Calculated properties

formula & case & theory & remark & result \\
\hline
bare monoclinic ZrO2(-111) & C atom (bonded to 3 H and N; C-N 1.45 Å) of intact adsorbed Ti(NMe2)4, coverage 0.75 per nm² & HSE06 ΔSCF on r2SCAN+rVV10 geometries & its lab check passed, but had no case like this & C 1s core-level binding energy (CLBE, from the surface's pre-adsorption vacuum level, aligned to one measured peak) 290.70 eV \\
otherwise H-covered Si(110) & band of the Si-H stretch of SiH bonded to three Si (2 modes per cell) beside the reacting site before the step SiHCl3(g) → SiHCl2* + Cl* (at two bonded surface atoms (bare Ge and bare Ge)), 1.3 nm² cell & r2SCAN+rVV10 & not checked against measurements & infrared intensity I⊥ (per cell, field perpendicular to the surface plane) 15 km/mol \\
reaction Cu(dmap)2* → Cu(dmap)* + dmap* on Al-terminated θ-CuAl2(001) & dmap: 1-dimethylamino-2-propoxide & r2SCAN+rVV10//rev-vdW-DF2 & the same calculation in rev-vdW-DF2 missed its lab check; a bond is so stretched that an adsorbate may be little more than its pieces & forward barrier Ea,fwd, referenced to the adsorbed reactant 0.24 eV \\
low-cristobalite SiO2(101) carrying 4.9 single (Q³) SiOH groups per 100 Å² & reaction O-SiH2(NMe2)* + NH3 → O-SiH2(NH2)* + HNMe2 (co-reactant's ligand exchange; following O-H* + SiH2(NMe2)2 → O-SiH2(NMe2)* + HNMe2; the grafted Si is bonded to one O of the surface), lateral cell size 1.63 nm² & transition-state theory on r2SCAN+rVV10 & this method missed its lab check on barriers; a higher saddle may lie on the way & log10 of the rate constant (s⁻¹) for reaction from the adsorbed state at 300 °C 4.2; log10 of the rate constant (s⁻¹) for reaction from the adsorbed state at 400 °C 5.1 \\
one Ne atom on free-standing monolayer h-BN with a triangular 16-atom hole (ten B and six N) whose 12 rim atoms are replaced by O & two-sided asymmetry of the relaxed defect, with one side defined as upper & r2SCAN+rVV10 & r2SCAN+rVV10 missed its lab check on the few such cases measured & upper-side physisorption energy E_ads, negative for binding -0.055 eV \\
m-Hf0.5Zr0.5O2 (001) slab in vacuum (P21/c, 6 cation layers) & hafnium and zirconium occupying alternate planes, 2 HF added to each face of the 27 Å² cell & r2SCAN+rVV10 & not checked against measurements; sensitive to the arrangement of H; the k-mesh can miss a band edge & electron affinity E_vac − EC (bulk EC, lower of the two faces' vacuum levels) 3.12 eV \\
antiparallel bilayer of CdI2-type ZnBr2 on HfSe2 sliding from AbC AcB to AbC BaC stacking & stacking notation starts at the bottom, capitals mark anions, common in-plane lattice imposed on the layers & r2SCAN+rVV10 & not checked against measurements; rough, as the fitted sliding curve is poor & sliding energy barrier per unit cell out of AbC AcB stacking 16.22 meV per unit cell; sliding energy barrier per unit area, starting from AbC AcB stacking 1.340 meV/Å^2; sliding energy barrier per unit cell out of AbC BaC stacking 8.34 meV per unit cell \\
Cr:HfO2 in the antipolar Pbca phase, 12.5 cation% Cr, with compensating V_O on 3.12% of O sites & 0 GPa, Hf28Cr4O62 quasirandom supercell, single configuration & HSE06 on r2SCAN+rVV10 geometries & not checked against measurements & calculated bandgap energy (counting any defect levels) 4.28 eV \\